DFT results

Q: What does HSE give for Hg2MgS5SeZn3 [#8]?
A: The theoretical band gap is 1.63 eV.

Q: What does MS0 give for Ge2LaNi2Ti [#164]?
A: The theoretical band gap is 0.00 eV.

Q: What does HSE give for Ba3HfO9TiZr [#156] (+2% biaxial strain parallel to (0001))?
A: The theoretical band gap is 3.93 eV.

Q: What does r2SCAN-L give for B2NP [P-4m2] (at 6 GPa)?
A: The theoretical band gap is 1.43 eV.

Q: What does mBJ give for wurtzite CdS [#186]?
A: The theoretical band gap is 2.69 eV.
In experiments on it, the band gap is 2.42 eV (wurtzite, at Γ).

Task: estimate the r2SCANh result for MgCd6O7 [Imm2].
Answer: theoretical band gap 1.04 eV

Q: What does HSE give for BaCaGe2Rh2 [#99]?
A: The theoretical band gap is 0.00 eV.

Task: estimate the HSE12s result for Al3In3Y2 [#47].
Answer: theoretical band gap 0.00 eV

Task: estimate the AM05 result for Mg2ZnO3 [Immm].
Answer: theoretical band gap 2.95 eV

Task: estimate the PBE0 result for chalcopyrite CuGaSe2 [#122].
Answer: theoretical band gap 1.97 eV
When CuGaSe2 (I-42d) is measured, the band gap is 1.68 eV (chalcopyrite, 300 K).

Q: What does AM05 give for Au3LiZn2 [#123]?
A: The theoretical band gap is 0.00 eV.

Task: estimate the HSE result for CoMgZr [#63] (3 GPa).
Answer: theoretical band gap 0.00 eV

Task: estimate the r²SCAN result for S4Te2Zr3 [#156].
Answer: theoretical band gap 0.00 eV

Q: What does r²SCAN give for CaGaTiZn [#216]?
A: The theoretical band gap is 0.00 eV.

Task: estimate the HSE12s result for AsCu3SSe3 [#160] (4 GPa).
Answer: theoretical band gap 0.00 eV

Task: estimate the mBEEF result for BaIrSnO6 [P312] (on the lattice of BaIrGeO6).
Answer: theoretical band gap 0.00 eV